Computed values

Formula & Space group & Theory & Remark & Net magnetic moment [μB/atom] \\
\hline
Gd(C$_2$H$_3$O$_2$)$_2$(HCO$_2$)·2H$_2$O & No. 11 & r2SCAN+rVV10 & the magnetic order is undecided & 0.3 \\
AcBiAl2O6 & Imm2 & hybrid DFT (HSE06) & - & 0.0 \\
CaFeMoSb$_2$(PO$_4$)$_6$ & No. 146 & r2SCAN+U & - & 0.1 \\
Zr$_3$Ge$_2$O$_{10}$ & No. 88 & DFT (r2SCAN) & - & 0.0 \\
YThBeAl$_2$Si$_3$ & No. 186 & DFT (r2SCAN) & - & 0.0 \\
Sr$_{10}$Sb$_2$Te$_7$ & No. 63 & r2SCAN+rVV10 & - & 0.0 \\
Gd$_3$Lu$_4$ScH$_8$O$_8$ & No. 115 & DFT (r2SCAN) & - & 0.0 \\
CsHf$_{11}$Bi$_3$ & No. 164 & r2SCAN+rVV10 & - & 0.0 \\
CaPtSiO$_5$ & No. 19 & DFT (r2SCAN) & - & 0.0 \\
BiRu$_2$O$_6$ & No. 162 & DFT (r2SCAN) & - & 0.0 \\
NaHf$_3$N$_4$ & No. 194 & DFT (r2SCAN) & - & 0.0 \\
ScRh$_3$Sn$_2$ & No. 183 & DFT (r2SCAN) & - & 0.0 \\
BiTa$_2$S$_4$ & No. 155 & r2SCAN+rVV10 & - & 0.0 \\
K5Bi4RhSe2S8 & R-3m & r2SCAN+rVV10 & - & 0.0 \\
RhPt$_2$Cu & No. 166 & DFT (r2SCAN) & - & 0.0 \\
Sr$_4$BeSb$_2$Te$_2$ & No. 49 & r2SCAN+rVV10 & - & 0.0 \\